Computed values

Compound & Space group & Functional & Remark & Net magnetic moment [μB per atom] \\
\hline
BaNi2Te2 & I4/mmm & r2SCAN & - & 0.00 \\
Rb₂TeSe₂ & Imm2 & r2SCAN+rVV10 & - & 0.00 \\
PbGaI5 & P4/n & r2SCAN+rVV10 & - & 0.00 \\
BaI₂ & P-3m1 & r2SCAN+rVV10 & - & 0.00 \\
BaMg₇Hg₂ & P4/mmm & PBEsol & - & 0.00 \\
TlIn₅S₆ & P2₁/m & r2SCAN+rVV10 & - & 0.00 \\
NaAl₅Ge & P4/nmm & PBEsol & - & 0.00 \\
CaLaAlO₄ & I4mm & r2SCAN & - & 0.00 \\
Sr₂BiNbO₆ & P2₁/c & r2SCAN & - & 0.00 \\
Al(N3)Cl2 & P-1 & r2SCAN+rVV10 & - & 0.00 \\
Rb₂AgRhF₆ & Fm-3m & r2SCAN+rVV10 & - & 0.00 \\
ScNHI & Cmcm & r2SCAN+rVV10 & - & 0.00 \\
Cs2Hg3Se4 & Ibam & r2SCAN+rVV10 & - & 0.00 \\
SrPb₄(PO₄)₃(OH) & P6₃ & r2SCAN & - & 0.00 \\
PrPd₂In & Fm-3m & r2SCAN & 4f moments left out & 0.00 \\
CsSbTe₂ & R3m & r2SCAN+rVV10 & - & 0.00 \\